First-principles data

- PdGaO2 (space group R-3m): N12 (remark: doubtful: it includes the strain energy of another functional's geometry) heat of formation -1.3 eV/atom
- monoclinic ordered PtS$_{0.5}$SeTe$_{0.5}$ (space group Cm, #8), antimony atom occupying a tellurium lattice site (site 2 of 2), x_Sb = 16.7%: r²SCAN+D3(BJ) lattice constant a 12.22 Å, lattice parameter b 3.759 Å, length of lattice vector c 12.51 Å, doped-site bond distance d$_{avg}$, averaged over the 3 nearest neighbours 2.646 Å, volume change per atom -1.136 %